DFT results

Within LAK on r2SCAN geometries, a Zn atom (neighbours O at 1.93, 1.99 and 1.99 Å; H at 1.66 Å; nearest metal Zn at 2.82 Å; 1.66 Å from the defect) at an O vacancy holding one H (charge -1; as H on metal; the missing O was bonded to 1 In and 3 Zn; nearest metals In at 1.5 Å, Zn at 1.8 Å, Zn at 1.9 Å, Zn at 2.2 Å and In at 3.3 Å) in amorphous In-Zn oxide (In:Zn = 1:3) (remark: such values missed their lab check; a learned potential made the glass; it may ionize in a larger cell; metals trap two of the electrons, and in HSE06 such forms are almost never as stable as charge +1; the sign means little, as η is near 1) is found to have a ⁶⁷Zn quadrupole coupling constant (C_Q) of -19.3 MHz and a quadrupolar asymmetry of 0.93. Within LAK on r2SCAN geometries, a Zn atom (bonded to 4 O; 2.73 Å from the defect) at an O vacancy holding one H (charge +1; as H on metal; the missing O was bonded to 2 In and 2 Zn; nearest metals Zn at 1.9 Å, In at 2.1 Å, In at 2.2 Å, Zn at 2.7 Å and Zn at 3.4 Å) in amorphous indium zinc oxide with an atomic In:Zn ratio of 1:2 (remark: such values missed their lab check; a learned potential made the glass; includes a lasting rearrangement of the glass) is found to have a ⁶⁷Zn quadrupole coupling constant (C_Q) of 27.1 MHz. Within HSE06 on r2SCAN geometries, a Zn atom (bonded to 3 O; to 4 O without the defect; 2.53 Å from the defect) at interstitial H (charge -1; as a hydroxyl; nearest metals Zn at 2.5 Å, In at 2.6 Å, In at 2.8 Å, Zn at 2.8 Å and In at 3.5 Å) in amorphous indium zinc oxide with an atomic In:Zn ratio of 1:1 (remark: such values missed their lab check; a learned potential made the glass; it may ionize in a larger cell; metals trap two of the electrons, and in HSE06 such forms are almost never as stable as charge +1; includes a lasting rearrangement of the glass) is found to have a ⁶⁷Zn quadrupole coupling constant (C_Q) of 49.3 MHz. Within r2SCAN with semicore states, a Zn atom (bonded to 4 O at 1.92 to 2.03 Å) in amorphous indium zinc oxide with an atomic In:Zn ratio of 1:5 (non-defective cell, melt-quench realization 4) (remark: such values missed their lab check; a learned potential made the glass) is found to have a ⁶⁷Zn quadrupole coupling constant (C_Q) of 15.1 MHz. Within r²SCAN, a Zn atom (with a share of the trapped electrons; neighbours O at 2.01, 2.05 and 2.08 Å; nearest metal Zn at 2.44 Å; 4.5 Å from the defect) at interstitial H (charge -1; as a hydroxyl; nearest metals Zn at 2.3 Å, Zn at 2.5 Å, Zn at 2.5 Å, Zn at 2.6 Å and Zn at 2.9 Å) in amorphous In-Ga-Zn-O (In:Ga:Zn = 1:1:4) (remark: such values missed their lab check; a learned potential made the glass; metals trap two of the electrons, and in HSE06 such forms are almost never as stable as charge +1; includes a lasting rearrangement of the glass) is found to have a ⁶⁷Zn quadrupole coupling constant (C_Q) of 14.7 MHz and a quadrupolar asymmetry of 0.70. Within LAK on r2SCAN geometries, a Zn atom (bonded to 4 O; 3.07 Å from the defect) at an O vacancy holding one H (charge +1; as H on metal; the missing O was bonded to 1 Ga and 3 Zn; nearest metals Ga at 1.8 Å, Zn at 2.0 Å, Zn at 2.3 Å, Zn at 3.1 Å and Ga at 3.4 Å) in amorphous gallium zinc oxide with an atomic Ga:Zn ratio of 1:2 (remark: such values missed their lab check; a learned potential made the glass; includes a lasting rearrangement of the glass) is found to have a ⁶⁷Zn quadrupole coupling constant (C_Q) of 12.0 MHz. Within r2SCAN with semicore states, a Zn atom (bonded to 4 O at 1.92 to 2.16 Å) in amorphous In-Ga-Zn-O (In:Ga:Zn = 1:3:6) (non-defective cell, melt-quench realization 5) (remark: such values missed their lab check; a learned potential made the glass) is found to have a ⁶⁷Zn quadrupole coupling constant (C_Q) of 33.2 MHz. A Zn atom (bonded to 4 O; 3.41 Å from the defect) at an O vacancy holding two H (charge +2; as one H on metal and a hydroxyl; the missing O was bonded to 2 Ga and 1 Zn; nearest metals Ga at 1.7 Å, Ga at 1.9 Å, Zn at 2.3 Å, Zn at 2.7 Å and Ga at 3.4 Å) in amorphous Ga-Zn oxide (Ga:Zn = 1:1) was studied in LAK on r2SCAN geometries (remark: such values missed their lab check; a learned potential made the glass), where its ⁶⁷Zn quadrupole coupling constant (C_Q) equals -29.6 MHz. A Zn atom (bonded to 4 O; 3.09 Å from the defect) at two interstitial H from a split H2 (charge 0; as one H on metal and a hydroxyl; the metals nearest to either H are Zn at 1.7 Å, Zn at 1.8 Å, Zn at 2.2 Å, In at 2.6 Å and In at 2.8 Å) in amorphous In-Ga-Zn-O (In:Ga:Zn = 2:1:3) was studied in HSE06 on r2SCAN geometries (remark: such values missed their lab check; a learned potential made the glass), where its ⁶⁷Zn quadrupole coupling constant (C_Q) equals -20.3 MHz. A Zn atom (bonded to 4 O at 1.87 to 2.11 Å) in amorphous gallium zinc oxide with an atomic Ga:Zn ratio of 1:5 (non-defective cell, melt-quench realization 5) was studied in LAK on r2SCAN geometries (remark: such values missed their lab check; a learned potential made the glass), where its ⁶⁷Zn quadrupole coupling constant (C_Q) equals 24.7 MHz. A Zn atom (bonded to 4 O at 1.90 to 1.97 Å) in amorphous gallium zinc oxide with an atomic Ga:Zn ratio of 2:1 (non-defective cell, melt-quench realization 8) was studied in LAK on r2SCAN geometries (remark: such values missed their lab check; a learned potential made the glass), where its ⁶⁷Zn quadrupole coupling constant (C_Q) equals 19.3 MHz. A Zn atom (bonded to 5 O; 3.85 Å from the defect) at interstitial H (charge -1; as a hydroxyl; nearest metals Zn at 2.6 Å, In at 2.7 Å, Ga at 2.8 Å, In at 2.9 Å and In at 2.9 Å) in amorphous In-Ga-Zn-O (In:Ga:Zn = 5:1:6) was studied in HSE06 on r2SCAN geometries (remark: such values missed their lab check; a learned potential made the glass; it may ionize in a larger cell; metals trap two of the electrons, and in HSE06 such forms are almost never as stable as charge +1), where its ⁶⁷Zn quadrupole coupling constant (C_Q) equals 22.2 MHz.